Calculated properties

Task: estimate the HSE06 result for interstitial H near the Al2SiO5/GaN(0001) interface (1.8 Å inside the amorphous Al2SiO5 from interface 1, where it meets the Ga face (0001) of GaN, charge +1 geometry bonded to 1 O, charge -1 geometry bonded to 1 Si) (remark: one site in one model; includes a wider rearrangement of the stack; not converged with the cell's size; its depth differs with its charge; this method missed its lab check).
Answer: energy of the +1/-1 transition level relative to the valence-band edge of GaN 2.87 eV, E_c − E(+1/-1), GaN 0.34 eV, E(+1/-1) − E_V, with E_V of amorphous Al2SiO5 3.68 eV and separation between the amorphous Al2SiO5 conduction-band edge and the +1/-1 trap level, E_C − E_t 2.04 eV